DFT results

Compound	Space group	System	Method	Remark	Result
orthorhombic ordered Cd$_{0.25}$Zn$_{0.75}$Se$_{0.125}$S$_{0.625}$Te$_{0.25}$	Cmm2	+2% biaxial strain in the (001) plane, other dimensions held	Stillinger-Weber (force field)	-	strain energy 10.67 meV atom⁻¹; mean biaxial stress (tension positive) 3.445 GPa
cubic ordered BaZr$_{0.5}$Ti$_{0.5}$O$_{3}$	Fm$\bar{3}$m	+1.6% biaxial strain in the (110) plane, other dimensions held	GGA-PBE	-	strain energy 8.222 meV atom⁻¹; mean biaxial stress (tension positive) 5.547 GPa
orthorhombic Ta$_{3}$CN$_{2}$	Amm2	-3.6% biaxial strain in the (001) plane	PET-OMat-S (machine-learned potential)	-	strain energy 62.38 meV atom⁻¹; mean biaxial stress (tension positive) -24.68 GPa
Na2Pt	P63/mmc	+1.5% biaxial strain in the (10-10) plane	DFT-LDA	-	strain energy 1.500 meV atom⁻¹; mean biaxial stress (tension positive) 0.899 GPa
α-AgSbS$_{2}$	C2/c	+1.5% uniaxial strain along [001]	MACE-MPA-0 (machine-learned potential)	-	strain energy 0.514 meV atom⁻¹; σ (uniaxial, tension positive) 0.442 GPa
rhombohedral CrF$_{3}$	R$\bar{3}$c	+3.6% biaxial strain in the (0001) plane	SevenNet-l3i5 (machine-learned potential)	-	strain energy 4.025 meV atom⁻¹; mean biaxial stress (tension positive) 1.467 GPa
ScAlN2	C2/m	+1.6% biaxial strain in the (010) plane	CHGNet 0.3.0 (machine-learned potential)	-	strain energy 5.857 meV atom⁻¹; mean biaxial stress (tension positive) 5.723 GPa
hexagonal MnBi	P6$_{3}$/mmc	-1.2% biaxial strain in the (0001) plane	AM05	doubtful	strain energy 1.878 meV atom⁻¹